DFT results

interstitial O near the interface of amorphous Al2O3 on amorphous InGaZnO4, 5.3 Å into the amorphous InGaZnO4 from interface 2, bonded to 1 Ga + 1 O + 1 Zn at charge +2, bonded to 1 Ga + 2 In at charge -2 by DFT (r2SCAN) (remark: one site in one model; the glass itself may hold the carrier; not converged with the cell's size; its depth differs with its charge; the same calculation in HSE06 missed its lab check) -> defect level (0/-2) above EV of a-InGaZnO4 0.90 eV